Calculated properties

tetragonal WRu₅Al₄ in P4/mmm, at 5 GPa by DFT (r2SCAN) → lattice constant a 2.979 Å, lattice constant c 15.03 Å, density 9.923 g/cm³, mean distance to the nearest neighbour 2.572 Å, mean distance from the W site to its 8 nearest neighbours 2.635 Å
monoclinic LaMoN₃ in P2₁/m, -1% biaxial strain in the (001) plane by hybrid DFT (HSE06) → lattice constant a 5.727 Å, lattice constant b 3.837 Å, lattice constant c 7.936 Å, density 5.550 g/cm³, mean distance to the nearest neighbour 1.968 Å, shortest distance from La to its first shell of neighbours 2.458 Å
rhombohedral Mg₃Pb₄S₇ in R3̄m by DFT (r2SCAN) → lattice constant a 3.957 Å, lattice constant c 70.05 Å, density 5.906 g/cm³, mean distance to the nearest neighbour 2.807 Å, shortest distance from S to its first shell of neighbours 2.669 Å, longest distance from S to its first shell of neighbours 2.966 Å
cubic Mn₂₃C₆ in Fm3̄m, at 1.5 GPa by DFT-PBEsol (remark: doubtful) → lattice constant a 10.23 Å, density 8.297 g/cm³, mean distance to the nearest neighbour 2.066 Å, shortest distance from C to its first shell of neighbours 2.023 Å, longest distance from C to its first shell of neighbours 2.041 Å, change in volume -0.491 %; vs experimental value: Mn23C6 (Cr23C6 type, Fm-3m) at ambient pressure: a = 10.61 Å (X-ray diffraction); Mn23C6 (Fm-3m) at ambient pressure: density = 7.53 g/cm³ (X-ray density)